Computed values

DFT-PBEsol predicts that the band of the Si-H stretch of SiH bonded to two Ge and Si (2 modes per cell) at the reacting site before the step H* + H* → H2(g) (at the two atoms of one dimer (Si-H and Si-H)) on otherwise clean Si0.25Ge0.75(001)-2×1 (in-plane cell area of 2.5 nm²) (remark: not checked against measurements; rough, from few k-points) has an in-plane IR intensity per cell (x + y) of 27 km/mol.